Simulation summary

With PET-OMat-S (machine-learned potential), we obtain for PdMn2B [Cmcm] (remark: not the ground state) a lowest zone-center optical phonon frequency (negative if imaginary) of 118.3 cm^-1.
Calculations on TiSiC$_{2}$ [P6$_{3}$mc] ([0001]–[11$\bar{2}$0] shear strain: +1.2%) with PBEsol yield a lowest zone-center optical phonon frequency (negative if imaginary) of 102.8 cm^-1.
Calculations on Zn$_{3}$GeS$_{2}$Se$_{2}$ [Cmmm] with PET-OMat-S (machine-learned potential) yield a lowest zone-center optical phonon frequency (negative if imaginary) of -92.90 cm^-1.
Calculations on TiV$_{3}$Co$_{4}$Si$_{4}$ [Pm] with PET-OMat-S (machine-learned potential) yield a lowest zone-center optical phonon frequency (negative if imaginary) of 140.3 cm^-1.